DFT results

C8H4O4Zn in P21/c, no. 14 by HSE06 → calculated bandgap energy 4.76 eV
C16H11BrN2O3 in P-1, no. 2 by r²SCAN+rVV10 → calculated bandgap energy 2.03 eV
NbI2F2 in Immm, no. 71 by HSE06 → calculated bandgap energy 2.78 eV
TaCoAu in Cmcm by r2SCAN → calculated bandgap energy 0.00 eV
CaMnO5As in P212121, no. 19 by HSE06 → calculated bandgap energy 3.01 eV
full-Heusler Rh2MnHf by r2SCAN → calculated bandgap energy 0.00 eV
BaAgAu3 in Cmcm by HSE06 → calculated bandgap energy 0.00 eV
Pd7MgSi2 in I4/mmm, no. 139 by r2SCAN → calculated bandgap energy 0.00 eV
Tl3SCl in C2/m, no. 12 by HSE06 → calculated bandgap energy 0.59 eV
ZnAg2NaF6 in P21/c, no. 14 by r2SCAN → calculated bandgap energy 0.00 eV
CdHg2Cs3F9 in P-3m1, no. 164 by HSE06 → calculated bandgap energy 3.20 eV
ZrHf7O16 in P-1, no. 2 by HSE06 → calculated bandgap energy 5.59 eV